Within RPBE+D3, K$_{4}$Cl$_{3}$Br in R$\bar{3}$m (+2% biaxial strain parallel to (0001)) is found to have a hole mass (harmonic mean over directions) of 2.507 m_e.
Within DFT (PBEsol), Y2AgCuCl8 in P-4 (remark: doubtful) is found to have a hole mass (harmonic mean over directions) of 3.481 m_e.
Within DFT (PBEsol), GeSi2N4 in Pm (-1% biaxial strain in the (100) plane) (remark: doubtful) is found to have a hole mass (harmonic mean over directions) of 1.404 m_e and an energy relative to the unstrained cell of 3.214 meV/atom.
Ge$_{4}$SSe$_{3}$ in Pm was studied in rev-vdW-DF2 (remark: doubtful), where its hole mass (harmonic mean over directions) equals 0.477 m_e.
alpha-cristobalite-like CO$_{2}$ (-1.2% biaxial strain parallel to (001)) was studied in DFT (LDA), where its hole mass (harmonic mean over directions) equals 1.396 m_e.
Within LAK, Li2GeTeO6 in R3 (+1% biaxial strain in the (0001) plane) is found to have a hole mass (harmonic mean over directions) of 2.269 m_e, an energy relative to the unstrained cell of 1.636 meV/atom and a mean in-plane stress, positive in tension of 3.047 GPa.
In$_{2}$GaAl$_{4}$N$_{7}$ in Imm2 was studied in DFT (PBE), where its hole mass (harmonic mean over directions) equals 0.541 m_e.
Li$_{3}$NbS$_{4}$ in P$\bar{4}$3m (+2.25% biaxial strain parallel to (001)) was studied in optB88-vdW (remark: doubtful), where its hole mass (harmonic mean over directions) equals 2.062 m_e.